DFT results

We ran PBEsol on Si: the Si(001) surface with 4 Cl and 2 Si added, structure 59091b and found that its energy from the start is -1.69 eV.

We ran PBEsol on HfO2: polar orthorhombic HfO2 with 2 O, 1 Zr and 2 H added, and 1 Hf removed, in charge state +2, structure 7462f3 and found that its energy from the start is 0.28 eV.

When AlN: AlN with 1 C added, and 1 Al and 2 N removed, in charge state +1, structure 9de0c1 is calculated with PBEsol, the energy from the start is -4.08 eV.

When BN: monolayer hexagonal BN with 3 C added and 1 N removed, structure bc6b81 is calculated with PBEsol, the energy from the start is -0.49 eV.

We ran PBEsol on Al2O3: α-Al2O3 with 1 C, 1 Mg and 2 H added, and 2 Al removed, in charge state +2, structure 4b8b46 and found that its energy from the start is -8.06 eV.